According to DFT (r2SCAN), MnFe<sub>6</sub>PtN<sub>2</sub> [Fm-3m, #225] has a largest local moment of 3.72 μ_B, a saturation magnetisation μ_0M_s of 2.06 T, an abs(P(E<sub>F</sub>)) of 74 % and an energy gain of the FM state over the most stable alternative spin configuration of 59 meV per magnetic atom.
At the r2SCAN+rVV10 level, ZrCuSiAs-type LaMnAsO shows a largest local moment of 3.88 μ_B, a saturation magnetisation μ_0M_s of 0.00 T and an energy gain of the FM state over the most stable alternative spin configuration of -486 meV per magnetic atom. Experimentally, it has an ordered moment of 3.34 μB (ZrCuSiAs type, for Mn, G-type antiferromagnetic, approximate value).
At the DFT (r2SCAN) level, RaFe2AsP [I4mm] shows a largest local moment of 2.79 μ_B, a saturation magnetisation μ_0M_s of 0.00 T, an abs(P(E<sub>F</sub>)) of 0.0 % and an energy gain of the FM state over the most stable alternative spin configuration of -319 meV per magnetic atom.
At the DFT (r2SCAN) level, MgMnSi [P4/nmm, #129] shows a largest local moment of 3.30 μ_B, a saturation magnetisation μ_0M_s of 0.00 T, an abs(P(E<sub>F</sub>)) of 0.0 % and an energy gain of the FM state over the most stable alternative spin configuration of -76 meV per magnetic atom.
According to r2SCAN+U, rhombohedral FeF3 [R-3c] has a largest local moment of 4.08 μ_B, a saturation magnetisation μ_0M_s of 0.00 T and an energy gain of the FM state over the most stable alternative spin configuration of -135 meV per magnetic atom. As measured, it has an ordered moment of 4.45 μB (rhombohedral, for Fe, neutron diffraction) and a saturation magnetisation of 0.004 T (300 K, weak ferromagnetic moment).
At the DFT (r2SCAN) level, MnFeO<sub>2</sub> [Cc, #9] shows a largest local moment of 3.82 μ_B and a saturation magnetisation μ_0M_s of 0.24 T.
According to r2SCAN+U, Ba2FeF6 [I4/mmm] has a largest local moment of 3.38 μ_B, a saturation magnetisation μ_0M_s of 0.00 T and an energy gain of the FM state over the most stable alternative spin configuration of -31 meV per magnetic atom. Measurements on it find an ordered moment of 3.46 μB (for Fe, 4.2 K).
According to DFT (r2SCAN), Mn4Ni5Be [P4/mmm] has a largest local moment of 3.60 μ_B, a saturation magnetisation μ_0M_s of 0.00 T, an abs(P(E<sub>F</sub>)) of 0.0 % and an energy gain of the FM state over the most stable alternative spin configuration of -57 meV per magnetic atom.
According to DFT (r2SCAN), L21 Ni<sub>2</sub>MnSn has a largest local moment of 3.84 μ_B, a saturation magnetisation μ_0M_s of 0.95 T, an abs(P(E<sub>F</sub>)) of 22 % and an energy gain of the FM state over the most stable alternative spin configuration of 83 meV per magnetic atom. As measured, Ni2MnSn (Fm-3m) has a saturation magnetisation of 0.754 T (full Heusler, approximate value).
At the DFT (r2SCAN) level, Mn<sub>2</sub>IrTe [P4/nmm, #129] shows a largest local moment of 3.74 μ_B, a saturation magnetisation μ_0M_s of 0.00 T, an abs(P(E<sub>F</sub>)) of 0.0 % and an energy gain of the FM state over the most stable alternative spin configuration of -237.1 meV per magnetic atom.
At the DFT (r2SCAN) level, Mn<sub>2</sub>AsP [P-6m2, #187] shows a largest local moment of 3.35 μ_B, a saturation magnetisation μ_0M_s of 0.00 T, an abs(P(E<sub>F</sub>)) of 0.0 % and an energy gain of the FM state over the most stable alternative spin configuration of -22 meV per magnetic atom.
At the DFT (r2SCAN) level, NaMgFeAs<sub>2</sub> [P3m1, #156] shows a largest local moment of 3.44 μ_B, a saturation magnetisation μ_0M_s of 0.00 T and an energy gain of the FM state over the most stable alternative spin configuration of -323 meV per magnetic atom.
At the DFT (r2SCAN) level, Mg<sub>2</sub>NiCo<sub>2</sub>Se<sub>5</sub> [P-4m2, #115] shows a largest local moment of 2.50 μ_B and a saturation magnetisation μ_0M_s of 0.40 T.
At the DFT (r2SCAN) level, perovskite strontium chromite shows a largest local moment of 1.59 μ_B, a saturation magnetisation μ_0M_s of 0.00 T, an abs(P(E<sub>F</sub>)) of 0.0 % and an energy gain of the FM state over the most stable alternative spin configuration of -79 meV per magnetic atom. As measured, SrCrO3 (tetragonal perovskite, P4/mmm) has an ordered moment of 0.8 μB (for Cr, minority tetragonal phase).
At the DFT (r2SCAN) level, TiFeCo2 [Fm-3m] shows a largest local moment of 3.17 μ_B, a saturation magnetisation μ_0M_s of 1.35 T, an abs(P(E<sub>F</sub>)) of 56 % and an energy gain of the FM state over the most stable alternative spin configuration of 168 meV per magnetic atom.
At the DFT (r2SCAN) level, BaLaFe<sub>2</sub>O<sub>5</sub> [P4/mmm, #123] shows a largest local moment of 3.57 μ_B, a saturation magnetisation μ_0M_s of 0.00 T and an energy gain of the FM state over the most stable alternative spin configuration of -182 meV per magnetic atom.